Calculated properties

| Compound | Symmetry | Case | Method | CBM effective mass [m0] |
|---|---|---|---|---|
| GaScAl2O6 | R3 | -2.25% biaxial strain in the (0001) plane, other dimensions held | DFT-LDA | 0.51 |
| In3GaYN5 | R3m | - | BLYP | 0.08 |